Computed values

| Formula | System | Method | Remark | Point-defect segregation energy from bulk MoSi₂ (negative if exothermic) [eV] |
|---|---|---|---|---|
| diffusion of the Mo self-interstitial along the coincidence interface of tetragonal MoSi2(110) with Ti-terminated TiN(111) | 4:9 surface unit cells, twist angle 0.1°, in-plane strain in TiN of 0.9% and 0.6% | r²SCAN | this method missed its lab check; an idealized interface; may depend on the cell's width; the defect's lowest form includes an antisite, and might come apart | -2.84 |